DFT (PBEsol) run on LiMnOS (P3m1) finished: calculated band gap = 0.00 eV
DFT (PBE) run on KNaBi2O6 (R3, #146) (remark: doubtful: the result may have an error that comes from the set-up or the analysis) finished: Bi-site bond distance averaged over the first neighbor shell = 2.145 angstrom
DFT (PBE) run on B2 FeAl (remark: without LO-TO splitting) finished: ω_max(Γ) = 346 cm^-1
DFT (PBEsol) run on Zn2SSe (R3m) (remark: doubtful: it includes the strain energy of another functional's geometry) finished: E_f = -0.72 eV/atom